Computed values

| Formula | System | Functional | Remark | Result |
|---|---|---|---|---|
| OH-terminated α-cristobalite SiO₂(101) with 4.9 single Si-OH groups per nm² | band of the bend of OH bonded to Si (mixed with the Si-O stretch of OH bonded to Si; motion of the slab's own bonds; the lower in wavenumber of 2 such; one mode per cell) at the reacting site before the step Hf-O-H* + SiMe3(NMe2) → Hf-O-SiMe3* + HNMe2 (earlier: HfCl4 binds at O-H and loses Cl as HCl, then H2O replaces the grafted group's Cl with OH, releasing HCl (three times)), 1.6 nm² surface cell | GGA-PBEsol | not checked against measurements; rough, from few k-points | infrared band strength per cell, summed over the two in-plane axes 70 km/mol |
| otherwise hydrogen-covered silicon (110) face | band of the Ge-H stretch of GeH bonded to three Si (one mode per cell) at the reacting site before the step Cl* + H* → HCl(g) (at two top atoms that face each other across a trough (Ge-Cl and Ge-H)), 1.3 nm² surface cell | GGA-PBEsol | not checked against measurements; rough, from few k-points | infrared band strength per cell, summed over the two in-plane axes 67 km/mol |
| hydroxylated m-HfO₂(-111) surface (OH coverage: 2.3 nm⁻² terminal, 2.3 nm⁻² bridging) | band of the bend of OH bonded to Hf (one mode per cell) at the reacting site before the step O-H* + ZrCl4 → O-ZrCl3* + HCl, 1.3 nm² surface cell | GGA-PBEsol | not checked against measurements | IIR per cell (E ⊥ surface) 19 km/mol |
| β-phase Si₃N₄ (0001) surface with areal densities of 6.0 NH₂/nm² and 6.0 NH/nm² | band of the antisymmetric N-H stretch of weakly hydrogen-bonded NH2 bonded to Si (2 modes per cell) at the reacting site after the step N-H* + SiPh(OMe)3 → N-SiPh(OMe)2* + MeOH, 1.5 nm² surface cell | rev-vdW-DF2 | not checked against measurements; the product may have lower forms | IIR per cell (E ⊥ surface) 16 km/mol |
| (OH + H)/Ge(100)-(2×1) with one pair on every dimer and all pairs oriented alike along the row | band of the C-C stretch of CH3 bonded to C (mixed with the N-C stretch of CH3 bonded to N; the highest in wavenumber of 3 such; one mode per cell) at the reacting site after the step O-H* + Hf(NEtMe)4 → O-Hf(NEtMe)3* + HNEtMe, 1.3 nm² surface cell | rev-vdW-DF2 | not checked against measurements; the product may have lower forms | IIR per cell (E ⊥ surface) 2.0 km/mol |
| amorphous InGaZnO4 with 6.9 OH per nm² | band of the symmetric Si-Cl stretch of Cl bonded to Si (the 2nd highest in wavenumber of 3 such; one mode per cell) at the reacting site after the step O-H* + Si2Cl6 → O-Si(SiCl3)Cl2* + HCl (SiCl3 = trichlorosilyl), 1.2 nm² cell | GGA-PBEsol | not checked against measurements; one small patch, and a learned potential made the glass; the product may have lower forms; rough, from few k-points | infrared band strength per cell, summed over the two in-plane axes 230 km/mol |
| hydroxylated bixbyite Y2O3(111), with 3.1 bridging OH per nm² | band of the bend of OH bonded to three Y (the lower in wavenumber of 2 such; one mode per cell) at the reacting site after the step O-H* + MoO2Cl2 → O-MoO2Cl* + HCl, 1.9 nm² cell | GGA-PBEsol | not checked against measurements; the product may have lower forms; rough, from few k-points | infrared band strength per cell, summed over the two in-plane axes 400 km/mol |
| bare molybdenum (110) substrate | band of the rock of CH3 bonded to C (mixed with the wag of CH2 bonded to C and Zn; the 4th highest in wavenumber of 5 such; 2 modes per cell) at the reacting site after the step ZnEt2 → ZnEt* + Et*, 1.1 nm² surface cell | r2SCAN+rVV10 | not checked against measurements; the product may have lower forms | IIR per cell (E ⊥ surface) 0.6 km/mol |